With DFT-r2SCAN, we obtain for Pb2SiTeSe3 in P21/m an average distance from the Pb site to its 11 nearest neighbors of 3.508 Å.